scalar-relativistic MP2 run on Sr + Lu system (two neutral atoms in free space), zero of energy at infinitely separated atoms, lowest electronic state obtained (remark: not checked against measurements; less sure, as one determinant describes the pair poorly) finished: V(r = 0.5 Å) = 3170.9 eV, V(r = 2.2 Å) = 3.713 eV, V(r = 2.4 Å) = 2.345 eV, V(r = 2.6 Å) = 1.492 eV, V(r = 2.8 Å) = 0.988 eV, V(r = 3 Å) = 0.749 eV
HSE06 hybrid DFT run on O interstitial in a TiN(001)/amorphous Al2O3/TiN(001) stack with 5.2 additional O per nm², located in the electrode at a distance of 3.2 Å from interface #1, areal concentration 8.6×10¹³ cm⁻² (remark: one site in one model) finished: Bader charge on O = -1.21 e
transition-state theory on RPBE//r2SCAN+rVV10 run on alpha-cristobalite SiO2 (101) surface, single silanol coverage 4.9 /nm², reaction O-BCl2* + H → O-BCl* + HCl (ligand's removal by a hydrogen atom; following O-H* + BCl3 → O-BCl2* + HCl; the grafted B is bonded to one O of the surface), 1.63 nm² surface cell (remark: not checked against measurements) finished: common logarithm of the barrier-crossing frequency per free site, in s⁻¹, from the gas at 1 Torr and 100 °C = -5.3, common logarithm of the barrier-crossing frequency per free site, in s⁻¹, from the gas at 1 Torr and 200 °C = -3.0, common logarithm of the barrier-crossing frequency per free site, in s⁻¹, from the gas at 1 Torr and 300 °C = -1.5, common logarithm of the barrier-crossing frequency per free site, in s⁻¹, from the gas at 1 Torr and 400 °C = -0.5
r2SCAN+rVV10 run on initially bare cubic TaN(100), after adsorbing 1.3 O per nm², 0.77 nm² cell (remark: a rebuilt layer, which a real surface needn't reach; from a provisional projection; the starting surface has a lower form) finished: mean O-Ta ICOHP for added O bonded to 1 Ta = -12.53 eV, mean O-Ta bond order (ICOBI) for added O bonded to 1 Ta = 1.99
scalar-relativistic ωB97M-V run on an isolated pair of neutral Li and Lu atoms, lowest electronic state found, relative to the separate atoms (remark: not checked against measurements) finished: V(r = 1.5 Å) = 4.903 eV, V(r = 1.6 Å) = 3.549 eV, V(r = 1.8 Å) = 1.899 eV, V(r = 2 Å) = 0.975 eV, V(r = 2.2 Å) = 0.448 eV, V(r = 2.4 Å) = 0.190 eV
r2SCAN+rVV10 run on P42/nmc Hf0.75Zr0.25O2 containing 4.69% uncompensated V_O per O site, cell and ions relaxed to zero stress, single Hf24Zr8O61 SQS cell finished: ECN of Hf = 6.5, mean bond length of hafnium atoms = 2.138 Å, ECN of Zr = 5.9, mean bond length of zirconium atoms = 2.157 Å, ECN of O = 3.3, mean bond length of oxygen atoms = 2.142 Å
rev-vdW-DF2//r2SCAN+rVV10 run on bare m-HfO2(-111) surface, ligand transfer O* + COF2 → O-COF* + F*, which hands F to a top Hf atom (originally bonded to 6 O), 1.31 nm² surface cell (remark: not checked against measurements) finished: reactant adsorption energy before reaction (negative means binding) = -0.64 eV, reaction energy referenced to the separated reactants = -2.72 eV
r2SCAN-D4//ωB97X-D3(BJ) run on the gas-phase dissociative electron attachment e⁻ + AlCl2(OiPr) → AlCl2⁻ + OiPr (remark: not checked against measurements) finished: thermodynamic threshold (T = 0 K) = 2.54 eV
r2SCAN ΔSCF on r2SCAN+rVV10 geometries run on pristine RuAl(110), surface Ru atom (bonded to 6 Al and 4 Ru, and to N and Ta of the adsorbate; 0.3 Å above the adsorbate-free surface's top heavy atom; one of 2 alike) beside reacted Ta(NMe2)5 (split into C8H24N4Ta (on Al and Ru), C2H5N (on Al and Ru) and H (on Ru)), surface coverage 1.00 nm⁻² (remark: its lab check passed, but had no case like this; its calibration, in a metal, may not carry over; other products may be lower) finished: BE(Ru 3d5/2) relative to the Fermi edge with single-line experimental calibration = 279.17 eV
HISS run on an O vacancy near the interface of SiO2 on Si(111), 1.0 Å into the amorphous SiO2 from interface 2, at a site bonded to 2 Si (remark: one site in one model; one charge is only metastable; the same calculation in HSE06 missed its lab check) finished: defect level (+1/0) above EV of silicon = -1.94 eV
r2SCAN meta-GGA run on Au on Ta's site in amorphous Cu50Ta50, mean over sites (remark: this method missed its lab check; a learned potential made the glass; only 2 sites gave a value; sites were chosen for an easy hop of the host's atom) finished: vacancy-assisted diffusion activation energy measured from the Ta self-diffusion value (difference of migration barriers, less the binding to the vacancy) = 0.06 eV
RPBE run on a single Ru adatom on one layer of pseudomorphic W on Mo(110) (remark: not checked against measurements; the added element's arrangement is assumed) finished: ΔE_hop, easy direction = 0.799 eV